Computed values

Calculations on PrMn<sub>2</sub>GeSi [I4mm] with r2SCAN yield an elastic shear modulus of 63 GPa and an elastic modulus (E) of 151 GPa.

Calculations on SrY<sub>2</sub>Te<sub>4</sub> [C2/m] with r2SCAN+rVV10 yield an elastic shear modulus of 20 GPa and an elastic modulus (E) of 49 GPa.

Calculations on Co<sub>3</sub>MnF<sub>12</sub> [C2/c] with r2SCAN+U yield an elastic shear modulus of 35 GPa and an elastic modulus (E) of 79 GPa.

Calculations on MnNi<sub>4</sub>Be<sub>2</sub>Ga [P4/mmm] with r2SCAN yield an elastic shear modulus of 47 GPa and an elastic modulus (E) of 130 GPa.

Calculations on TiTaC<sub>2</sub> [R-3m] with r2SCAN yield an elastic shear modulus of 223.1 GPa and an elastic modulus (E) of 536 GPa.

With r2SCAN+U, we obtain for LuCoO3 [P63cm] an elastic shear modulus of 70 GPa and an elastic modulus (E) of 186 GPa.

Calculations on marcasite-type manganese diantimonide with r2SCAN yield an elastic shear modulus of 31 GPa and an elastic modulus (E) of 78 GPa.

Calculations on Hf<sub>3</sub>O<sub>4</sub>H<sub>4</sub> [P2/c] with r2SCAN yield an elastic shear modulus of 103 GPa and an elastic modulus (E) of 265 GPa.

With r2SCAN, we obtain for TmTe [P-6m2] an elastic shear modulus of 44 GPa and an elastic modulus (E) of 109 GPa.

Calculations on Mn<sub>2</sub>Ru<sub>3</sub>Sn [P-3m1] with r2SCAN yield an elastic shear modulus of 105 GPa and an elastic modulus (E) of 268 GPa.

With r2SCAN, we obtain for Li<sub>4</sub>Nb<sub>4</sub>WMo<sub>4</sub>B<sub>27</sub> [P31m] an elastic shear modulus of 244 GPa and an elastic modulus (E) of 559 GPa.

With r2SCAN, we obtain for CmFe2 [Fd-3m] an elastic shear modulus of 32 GPa and an elastic modulus (E) of 86 GPa.